With r²SCAN ΔSCF, we obtain for the O atom (of those within 4 Å) whose 1s level changes most at an O vacancy holding one H (charge +1) in indium gallium oxide (amorphous, 2 In per 1 Ga) (remark: not checked against measurements; a learned potential made the glass; without the cell's charged background, about 0.2 eV higher per unit of positive charge; some sites aren't minima in HSE06; some sites include a lasting rearrangement of the glass) an avg. ΔBE(O 1s) (24 sites, vs. mean O BE of the defect-free film) of 0.15 eV, an Eb(O 1s, lowest of 24 sites) − Eb(O 1s, defect-free film mean) of -0.58 eV, an O 1s core-level binding energy shift relative to the O average in the defect-free film (maximum over 24 sites) of 0.67 eV, an average O 1s BE shift for the 5 sites with 2 In and 1 Ga nearest neighbors (vs. the O mean in the defect-free film) of -0.08 eV, an average O 1s BE shift for the 3 sites with 2 In and 2 Ga nearest neighbors (vs. the O mean in the defect-free film) of 0.37 eV and an average O 1s BE shift for the 8 sites with 3 In and 1 Ga nearest neighbors (vs. the O mean in the defect-free film) of 0.34 eV.
With r2SCAN meta-GGA, we obtain for anatase TiO2 (I41/amd) with a 0.781% Cl fraction on the O sublattice (4.6×10²⁰ cm⁻³) (neutral-dopant supercell, cell held at the pristine r2SCAN lattice, mirror-only site symmetry, spin-orbit coupling omitted) (remark: not checked against measurements; another form is close in energy, and other methods may prefer it) an EF relative to the CB edge (undoped host, rigid bands, equal number of added electrons) of 0.213 eV and a density of states at EF with the host bands unperturbed and EF shifted to give the same electron concentration of 3.6e+21 per eV per cm³.
With HSE06 (relaxed in HSE06) + transition-state theory with r²SCAN prefactors, we obtain for hydrogen interstitial (H_i) in a-In-Ga-Mg-O with In:Ga:Mg = 1:1:1 (realization no. 3 of the 154-atom cell) (remark: a learned potential made the glass; the activation energy is too high, to judge by measurements on In-Ga-Zn oxides) a lg(D / cm² s⁻¹) at 100 °C, Fermi level at EC, with trapping at charge -1 of -21.1, a lg(D / cm² s⁻¹) at 200 °C, Fermi level at EC, with trapping at charge -1 of -16.8, a lg(D / cm² s⁻¹) at 300 °C, Fermi level at EC, with trapping at charge -1 of -14.1 and a lg(D / cm² s⁻¹) at 400 °C, Fermi level at EC, with trapping at charge -1 of -12.1.
Calculations on a C atom (in a molecule with no bond to the surface; bonded to 3 H and N; one of 4 alike) of intact adsorbed Mo(NtBu)2(NMe2)2 on TMS-functionalized α-cristobalite SiO2(101) with 2.4 O-TMS and 2.4 OH per nm² (surface coverage 0.61 nm⁻²) with PBEsol ΔSCF on r²SCAN+rVV10 geometries (remark: its lab check passed, but had no case like this; one of several forms of this termination) yield a C 1s core-level binding energy (CLBE, from the surface's pre-adsorption vacuum level, aligned to one measured peak) of 289.85 eV.
Calculations on an O atom (bonded to 3 In and 1 Ga; 3.82 Å from the defect) at interstitial H (charge -1; as H on metal; nearest metals In at 1.8 Å, Ga at 1.9 Å, Zn at 2.5 Å, Zn at 3.2 Å and In at 3.3 Å) in amorphous phase of In-Ga-Zn-O with 2:1:3 cation stoichiometry with r2SCAN meta-GGA (remark: such values missed their lab check; a learned potential made the glass; usually not the lowest form at this charge; includes a lasting rearrangement of the glass) yield a ¹⁷O quadrupole coupling constant (C_Q) of 2.62 MHz and an asymmetry ηQ of the quadrupole coupling tensor of 0.86.
With rev-vdW-DF2, we obtain for AlHI2(ads) → AlI2(ads) + H(ads) on Al-terminated D023-ZrAl3(110) (remark: this method puts whole depositions too far uphill) a reaction energy at infinite separation of the adsorbed species of 0.14 eV.
Calculations on the reaction O-H* + Mn(iPr-amd)2 → O-Mn(iPr-amd)* + HiPr-amd (first ligand exchange; iPr-amd = N,N'-diisopropylacetamidinato) on hydroxylated α-Al2O3(0001), with 15.3 bridging OH per nm² (1.37 nm² cell) with r²SCAN+rVV10 yield a Mn-O internuclear distance across the new bond in the optimized product structure of 2.17 Å.
With r²SCAN+rVV10, we obtain for an O atom (in BClHO; bonded to H and B; donating an H bond to O) of the adsorbed product of the step O-BCl2* + H2O → O-BCl(OH)* + HCl (earlier: BCl3 binds at O-H and loses Cl as HCl) on InGaZnO4 (amorphous, 6.9 surface OH per nm²) (surface coverage 0.86 nm⁻²) (remark: one small patch, and a learned potential made the glass; the surface is metastable, as it has a lower form; the product may have lower forms) a bond length d(O-H) of 0.99 Å, a bond length d(O-B) of 1.36 Å, a d(H···O) of the donated H-bond of 1.76 Å and a z coordinate relative to the highest non-hydrogen atom of the slab without adsorbate of -0.5 Å.
With r²SCAN on PBEsol geometries, we obtain for randomly placed S atoms on Rh sites in Rh [Fm-3m] (2.9 per 100 lattice sites) (remark: not fully relaxed) an estimated relative weight of Rh states in the Fermi-level PDOS of 100 % and an estimated relative weight of S states in the Fermi-level PDOS of 0.0 %.
With B2GP-PLYP-D3(BJ)//ωB97X-D3(BJ), we obtain for the gas-phase dissociative ionization e⁻ + Mo(vtms)(CO)4 → Mo(vtms)(CO)3⁺ + CO + 2 e⁻ (vtms: vinyltrimethylsilane) (remark: not checked against measurements; a structure keeps a stray imaginary mode) a thermochemical threshold Eth(0 K) of 8.71 eV.
With PBE0-D3(BJ)//ωB97X-D3(BJ), we obtain for the gas-phase ion-pair formation e⁻ + HfCl3(hmds) → HfCl2(hmds)⁺ (rearranged) + Cl⁻ + e⁻ (hmds: bis(trimethylsilyl)amido) (remark: not checked against measurements) a thermochemical threshold Eth(0 K) of 7.05 eV.
With PBEsol on rescaled r²SCAN geometries, we obtain for a freestanding 1.91 nm (110) film of zirconium disilicide (ZrSi2) [Cmcm, #63] (32 atomic planes thick, silicon outermost on each side, initially 0.37 Å from the silicon plane beneath, conduction along [001] at 300 K) (remark: not checked against measurements) a ballistic conductance per unit width of 5.61 G₀/nm, a ballistic conductance per unit area of 0.230 ×10¹⁵ S/m², a ballistic conductance per unit area relative to bulk of 0.608 and a σ/σ_bulk (same constant τ) of 0.324.
Calculations on Ir on N's site in MoN [Pnma] with r2SCAN meta-GGA yield a Bader charge on Ir of -0.95 e, a local magnetic moment on Ir of 0 Bohr magnetons, a V_rel of 15.3 Å3, a shortest iridium-molybdenum distance of 2.36 Å and a shortest iridium-nitrogen distance of 2.89 Å.
Calculations on an O atom (bonded to 1 In and 2 Ga; 2.56 Å from the defect) at interstitial H (charge -1; as a hydroxyl; nearest metals Ga at 2.4 Å, Ga at 2.4 Å, Ga at 2.5 Å, In at 2.6 Å and Ga at 3.1 Å) in indium gallium oxide (amorphous, 1 In per 2 Ga) with r2SCAN meta-GGA (remark: not checked against measurements; a learned potential made the glass; metals trap two of the electrons, and in HSE06 such forms are almost never as stable as charge +1; includes a lasting rearrangement of the glass; without the cell's charged background, about 0.2 eV higher per unit of positive charge; with the core hole its sign may differ) yield an initial-state O 1s core-level binding energy shift relative to the O average in the defect-free film of -0.03 eV and an initial-state O 1s core-level shift (CLS) from the same atom's binding energy in the pristine structure of -0.60 eV.
With r²SCAN with HSE06 band edges, we obtain for Pb on Al's site in rhombohedral LaAlO3 [R-3c] (remark: this method missed its lab check on levels) a ZPL position for hole capture by a center of charge -1 of 3.54 eV, an E_rel (h⁺ capture at q = -1) of 1.17 eV, a mean energy of the phonons coupled to hole capture by a centre of charge -1 of 54 meV, a Huang–Rhys factor (lower bound) for hole capture in the -1 charge state of 21.7, a classical hole capture barrier (q = -1) of 1.19 eV and a PL FWHM (300 K, hole capture, initial charge -1) of 0.67 eV.
Calculations on a nearest-neighbor Sr_Hf–Sr_Hf pair in hafnia (HfO2) [Pca21, #29] (charge -1, spin 1/2, about C1 symmetry, nucleus: O with 1 O at 1.46 Å, 2 Hf at 2.08 to 2.56 Å and 2 Sr at 2.38 to 2.51 Å, part of the defect, 3.41 Å from the atom with the most spin) with PBEsol on HSE06 geometries (remark: the electron may be partly the host's own) yield an a_iso(¹⁷O) of 0.08 MHz, an anisotropic ¹⁷O hyperfine coupling constant b (A∥ = a + 2b) of -0.09 MHz, an oxygen-17 quadrupole coupling constant (QCC) of -18.3 MHz and a Voronoi spin population of the atom of 0.001 electrons.
Calculations on a Hf atom (bonded to 6 O at 1.96 to 2.33 Å; 2.3 Å from the defect's centre; 0.6 Å into the amorphous HfO2 from the interface) at an O vacancy (charge 0; 1.3 Å into the amorphous In2O3 from the interface) in a stack of amorphous HfO2 on amorphous In2O3 with r²SCAN ΔSCF on HSE06 geometries (remark: atoms' shifts narrowly missed their lab check; one small model of the interface; the frozen core made Hf's shifts 21% too large in test molecules) yield a Hf 4f BE shift vs. the same atom without the defect of -0.11 eV.
Calculations on vacancy-assisted tungsten migration in titanium monosilicide (TiSi) [Pnma, #62] (on the Ti site, paired with a V_Ti, axes b < c < a) with r2SCAN meta-GGA (remark: not checked against measurements; activation energies built on it missed their lab check) yield an energy barrier for migration parallel to [010] of 4.11 eV, an upper bound on the barrier to 3D long-range migration, Em of 4.32 eV and a highest saddle-point energy for solute jumps, relative to the most stable solute–vacancy pair of 4.11 eV.
Calculations on the reaction O-H* + ZnEt2 → O-ZnEt* + C2H6 (first ligand exchange) on hydroxylated wz-ZnO(10-10) surface bearing 3.0 terminal and 3.0 bridging OH plus 3.0 H2O per nm² (surface cell area 1.34 nm²) with HSE06-D3(BJ)//r²SCAN+rVV10 (remark: not checked against measurements) yield an adsorption energy prior to reaction, negative for binding of -0.77 eV, a ΔE_rxn from the separated reactants to the separated products of -1.54 eV, a ΔE_rxn from the separated reactants to the separated products, at the most favourable site found of -1.78 eV, a pre-desorption reaction energy, from separated reactants to adsorbed products of -1.80 eV and a desorption energy of the gaseous product of 0.26 eV.
Calculations on an O atom (bonded to 4 In; 2.85 Å from the defect) at interstitial H (charge +1; as a hydroxyl; nearest metals In at 2.5 Å, In at 2.6 Å, In at 2.7 Å, In at 2.8 Å and In at 2.9 Å) in In2O3 with an amorphous structure with r2SCAN meta-GGA (remark: such values missed their lab check; a learned potential made the glass) yield a ¹⁷O quadrupole coupling constant (C_Q) of -0.51 MHz and an asymmetry ηQ of the quadrupole coupling tensor of 0.13.
With optB88-vdW on rev-vdW-DF2 geometries, we obtain for an ordered monolayer of the thiol C8H18S (R-SH → RS* + ½ H2, R = octyl) on clean tetragonal W2N(001) with the β-Mo2N structure (remark: not checked against measurements; the uncoated surface has a lower, rebuilt form; a small difference, which magnifies errors) a ΔE_rxn per additional molecule for a coverage change from 3.64 to 5.46 nm⁻² (exothermic if negative) of -3.2 eV.
Calculations on an O atom (bonded to 4 Zn at 1.92 to 2.01 Å) in indium zinc oxide (amorphous, 1 In per 5 Zn) (pristine structure from quench run 5) with r2SCAN meta-GGA (remark: such values missed their lab check; a learned potential made the glass) yield a ¹⁷O quadrupole coupling constant (C_Q) of 1.95 MHz and an asymmetry ηQ of the quadrupole coupling tensor of 0.17.
Calculations on an O atom (neighbours In at 2.13 Å (which has 5 O), In at 2.13 Å (6 O), In at 2.17 Å (4 O), Zn at 2.21 Å (5 O); 2.9 Å from the defect) at an O vacancy with one H 2.3 Å away (charge 0; as H on metal; the missing O was bonded to 3 In; the metals nearest to the vacant site are In at 1.9 Å, In at 2.1 Å, In at 2.2 Å, In at 2.9 Å and In at 3.3 Å) in indium zinc oxide (amorphous, 5 In per 1 Zn) with HSE06 on r²SCAN geometries (remark: not checked against measurements; a learned potential made the glass; it may ionize in a larger cell; this form is never the stable one in HSE06) yield an isotropic ¹⁷O hyperfine constant a_iso of -44.4 MHz, a ¹⁷O hyperfine principal value (smallest in magnitude) of -35.2 MHz, a principal ¹⁷O HFCC (middle in magnitude) of -35.8 MHz and an oxygen-17 principal hyperfine parameter A of largest magnitude of -62.2 MHz.
With optB88-vdW//rev-vdW-DF2, we obtain for atomic H adsorbed on Ru/Si-terminated CsCl-type RuSi(110) precovered with 6.2 P per nm² (0.97 nm² cell) (remark: the same calculation in rev-vdW-DF2 missed its lab check on clean surfaces) a formation energy referenced to gas-phase H2 of -0.01 eV and a weakening of adsorption relative to the clean surface (positive if weaker) of 0.18 eV.